tetragonal Hf₆TaWC₈ (I4/mmm, #139) by PBEsol → density of states within about 0.4 eV of the Fermi level 0.251 states/eV per atom, energy of mixing from Hf3TaC4 and Hf3WC4 in the P4/mmm structure -2.986 meV/atom
orthorhombic LuCu₄Al₈ (Immm, #71), point defect Al_{Cu}⁰, calculated in a cell of 26 atoms by r²SCAN → density of states within about 0.4 eV of the Fermi level 0.313 states/eV per atom
alpha′-CoFe, point defect Zn_{Co}, sublattice concentration 1/16 by PBEsol (remark: doubtful) → density of states within about 0.4 eV of the Fermi level 0.809 states/eV per atom, spin polarisation near the Fermi level -60.43 %
tetragonal MnCoPdNi₅ (P4/mmm, #123) by PBE → density of states within about 0.4 eV of the Fermi level 1.097 states/eV per atom, spin polarisation near the Fermi level -52.81 %, largest spin moment on one atom 3.450 μB
monoclinic Hf₄Ti₂C₃N₃ (C2/m, #12) by PBEsol → density of states within about 0.4 eV of the Fermi level 0.263 states/eV per atom
monoclinic PdNiGeSi (P2₁, #4), point defect Pt_{Ni}, sublattice concentration 1/8 by r²SCAN → density of states within about 0.4 eV of the Fermi level 0.316 states/eV per atom
hexagonal ThNiIn (P6̄2m, #189) by r²SCAN → density of states within about 0.4 eV of the Fermi level 0.570 states/eV per atom
hexagonal Lu₃Sc₅Te (P6̄2m, #189) by LAK → density of states within about 0.4 eV of the Fermi level 0.919 states/eV per atom
Pt8Ge3Si5 (Pm) by r²SCAN → density of states within about 0.4 eV of the Fermi level 0.253 states/eV per atom
trigonal TaTi₂C₂Si (P3m1, #156), point defect Ga_{Si} (next to 6 Ti), 25% Ga substitution by PBEsol+SOC → density of states within about 0.4 eV of the Fermi level 0.338 states/eV per atom
Si-II by r2SCAN+rVV10 → density of states within about 0.4 eV of the Fermi level 0.334 states/eV per atom
trigonal RuCu₂Al₆ (P3̄m1, #164), point defect Fe_{Ru}, sublattice concentration 1/4 by LAK → density of states within about 0.4 eV of the Fermi level 0.364 states/eV per atom, spin polarisation near the Fermi level -4.94 %, net spin moment of the cell 2.164 μB, largest spin moment on one atom 2.072 μB
tetragonal TaC (I4/mmm, #139), ε_biaxial = -2%, strain plane (001) by LDA (remark: doubtful: the k-mesh, or the interpolation on it, may be too coarse) → density of states within about 0.4 eV of the Fermi level 0.306 states/eV per atom
tetragonal BaSrNb₂O₆ (I4/mmm, #139) by LDA → density of states within about 0.4 eV of the Fermi level 0.234 states/eV per atom
monoclinic Pt₃Ag₂ (C2/m, #12), point defect Cd_{Ag}, 25% Cd substitution by TPSS → density of states within about 0.4 eV of the Fermi level 0.738 states/eV per atom
trigonal SnSi₄C₃Ge₂ (P3m1, #156), point defect Ge_{Si}⁰ (site 1 of 4), calculated in a cell of 30 atoms by LAK → density of states within about 0.4 eV of the Fermi level 0.137 states/eV per atom